- La$_2$PN$_4$ (No. 62): DFT (r2SCAN) mass density 6.15 g/cm3
- NiPd$_4$Pt (No. 10): DFT (r2SCAN) mass density 13 g/cm3
- BaMnN$_3$ (No. 63): DFT (r2SCAN) mass density 5.18 g/cm3
- CaGaNbO$_5$ (No. 15): DFT (r2SCAN) mass density 4.53 g/cm3
- Fe4O(PO4)2 (P21/c): r2SCAN+U mass density 4.22 g/cm3
- Sr2BiSnO6 (P21/c): DFT (r2SCAN) mass density 6.88 g/cm3
- BaCu$_4$Se$_4$ (No. 87): DFT (r2SCAN) mass density 6.02 g/cm3
- Pt$_2$In$_{14}$Ga$_3$O$_8$F$_{15}$ (No. 148): DFT (r2SCAN) mass density 6.52 g/cm3
- C$_{30}$H$_{30}$O$_6$S$_2$ (No. 5): r2SCAN+rVV10 mass density 1.44 g/cm3
- Sr$_2$RhIr$_3$Sb$_4$ (No. 115): DFT (r2SCAN) mass density 10.1 g/cm3
- MgNi$_4$Ge$_6$ (No. 121): DFT (r2SCAN) mass density 6.89 g/cm3
- Bi$_2$TeS$_5$ (No. 63): r2SCAN+rVV10 mass density 4.81 g/cm3
- Sr$_3$LaZnRuO$_8$ (No. 38): DFT (r2SCAN) mass density 5.97 g/cm3
- ScCrAsO$_6$ (No. 102): r2SCAN+U mass density 4.89 g/cm3
- Er$_5$Ga$_3$ (No. 193): DFT (r2SCAN) mass density 8.62 g/cm3
- Ba$_2$Pd$_3$AuIn$_4$ (No. 115): DFT (r2SCAN) mass density 8.25 g/cm3